Ru2Si (Pnma, #62) by r2SCAN → volume 13 Å³/atom
TiNb3Mo2C3 (P3m1, #156) by LDA → density of states within about 0.4 eV of the Fermi level 0.543 states/eV per atom